DFT results

At the DFT-LDA level, TaCr2 in Fd-3m shows a density of electronic states g(E) within roughly 0.4 eV on either side of the Fermi level of 1.060 states/eV per atom. According to r2SCAN+SOC, monoclinic AgCu4Zn8 in No. 12 has a density of electronic states g(E) within roughly 0.4 eV on either side of the Fermi level of 0.197 states/eV per atom. At the HSE06 hybrid DFT level, the neutral Au_{La} defect in tetragonal La2Au3Zn4Ga in No. 115 (30-atom supercell) shows a density of electronic states g(E) within roughly 0.4 eV on either side of the Fermi level of 0.435 states/eV per atom. According to r2SCAN-L, Ir4Ni2Pd3 in Immm has a density of electronic states g(E) within roughly 0.4 eV on either side of the Fermi level of 1.508 states/eV per atom. At the HSE06 hybrid DFT level, the N_{C} defect (site 4 of 5) in rhombohedral ordered Ta0.75Nb0.25C in No. 166 (with 4.17% nitrogen) shows a density of electronic states g(E) within roughly 0.4 eV on either side of the Fermi level of 0.269 states/eV per atom. According to DFT (PBEsol), P substituting for N in Mn8N in Fm-3m (1 in 4) (remark: doubtful) has a density of electronic states g(E) within roughly 0.4 eV on either side of the Fermi level of 1.088 states/eV per atom, a spin polarization ratio near the Fermi energy of 4.26 %, a net spin magnetic moment per cell of 3.344 μ_B and a max. atomic spin moment m_s of 2.346 μ_B. According to HSE06 hybrid DFT, the P_{Te} defect in rhombohedral Ti2Te3 in No. 148 (1 out of 18) has a density of electronic states g(E) within roughly 0.4 eV on either side of the Fermi level of 0.452 states/eV per atom. At the WC level, trigonal V2W5C2N5 in No. 156 shows a density of electronic states g(E) within roughly 0.4 eV on either side of the Fermi level of 0.332 states/eV per atom. At the HSE06 hybrid DFT level, Al substituting for Sb in Ti7Nb3Ga3Sb3 in P-62m (1 in 6) shows a density of electronic states g(E) within roughly 0.4 eV on either side of the Fermi level of 0.555 states/eV per atom. At the HSE06 hybrid DFT level, a neutral Ge interstitial in Rh2Zn4GeSi in P-6m2 (32-atom cell) (remark: doubtful: the average over energy may be far from the value at the Fermi level itself, and can even change the other way) shows a density of electronic states g(E) within roughly 0.4 eV on either side of the Fermi level of 0.190 states/eV per atom. According to HSE06 hybrid DFT, a neutral O interstitial in Sr2Pd3InGe4 in P-4m2 (30-atom cell) has a density of electronic states g(E) within roughly 0.4 eV on either side of the Fermi level of 0.327 states/eV per atom. At the DFT-LDA level, orthorhombic Nb6Mn5Ru in No. 71 shows a density of electronic states g(E) within roughly 0.4 eV on either side of the Fermi level of 0.747 states/eV per atom. At the DFT-LDA level, tetragonal TiCo2Al2 in No. 139 shows a density of electronic states g(E) within roughly 0.4 eV on either side of the Fermi level of 0.990 states/eV per atom, a spin polarization ratio near the Fermi energy of -28.65 % and a max. atomic spin moment m_s of 1.134 μ_B. At the HSE06 hybrid DFT level, Bi substituting for S (site 3 of 3) in Cu3SbS4 in Pmn21 (1 in 16) shows a density of electronic states g(E) within roughly 0.4 eV on either side of the Fermi level of 0.251 states/eV per atom. According to DFT (PBEsol), a sheet of Ni3GaTe2 has a density of electronic states g(E) within roughly 0.4 eV on either side of the Fermi level of 0.611 states/eV per atom. At the DFT (PBEsol) level, the Pb_{Ga} defect in chromium gallium carbide MAX phase in No. 194 (1 out of 8) shows a density of electronic states g(E) within roughly 0.4 eV on either side of the Fermi level of 0.909 states/eV per atom, a spin polarization ratio near the Fermi energy of 0.34 %, a net spin magnetic moment per cell of 0.866 μ_B and a max. atomic spin moment m_s of 0.582 μ_B.